Calculated properties

* H on hfac-precovered Rh(111) (1.3 hfac nm⁻²), 1.57 nm² cell, hfac: hexafluoroacetylacetonate: rev-vdW-DF2 (remark: this method missed its lab check on clean surfaces) formation energy relative to H2(g) -0.50 eV
* Hf(HN(CH3)2)(N(CH3)2)3N adsorbed on Hf/N-terminated HfN(100): RPBE//rev-vdW-DF2 (remark: the same calculation in rev-vdW-DF2 missed its lab check) formation energy ΔEf with respect to solid hafnium and gaseous CH4, NH3 and H2 6.62 eV
* CH3CH2O adsorbed on Ru(0001) precovered with 1.3 dmbd per nm², 1.59 nm² cell, dmbd: 2,3-dimethylbutadiene: r²SCAN+rVV10//rev-vdW-DF2 (remark: the same calculation in rev-vdW-DF2 missed its lab check on clean surfaces) formation energy referenced to gas-phase CH4, H2O and H2 0.87 eV
* O interstitial near the amorphous Al2O3/amorphous InGaZnO4 interface, 0.5 Å into the amorphous InGaZnO4 from interface 2, bonded to 1 O + 1 Zn at charge +2, bonded to 1 Al + 2 In + 1 Zn at charge -2, Fermi level at the VBM of amorphous InGaZnO4, against O2 molecules: HISS (remark: one site in one model; includes a wider rearrangement of the stack; not converged with the cell's size; its depth differs with its charge; not checked against measurements) E_form(q = -2) 4.94 eV
* Al(Me-amd)(C2H5) adsorbed on Al/Ru-terminated RuAl(110), Me-amd: N,N'-dimethylacetamidinate: rev-vdW-DF2 (remark: this method missed its lab check) formation energy ΔEf with respect to solid aluminum and gaseous CH4, NH3 and H2 2.61 eV
* Cu(P(CH3)3)Cp adsorbed on Al-terminated θ-CuAl2(001) precovered with 6.6 CH3 per nm², A = 1.83 nm²: optB88-vdW//rev-vdW-DF2 (remark: the same calculation in rev-vdW-DF2 missed its lab check on clean surfaces) formation energy (against Cu(P(CH3)3)Cp(g)) -0.88 eV